DFT results

## gas-phase ligand exchange between IrCl(CO)3 and AlH(CH3)2 to form IrH(CO)3 and Al(CH3)2Cl
ωB97X-D3(BJ) results
Ir–Cl interatomic distance for the bond that reacts in the first reactant: 2.33 Å
Ir-Cl Mayer BO (reacting bond, reactant 1): 0.75
Hirshfeld partial charge on the Ir atom of the first reactant: 0.00 e
R_Al–H (reacting bond in reactant 2): 1.59 Å
Al–H Mayer bond order in the second reactant (reacting bond): 0.94
net atomic charge of Al in the second reactant from Hirshfeld analysis: 0.55 e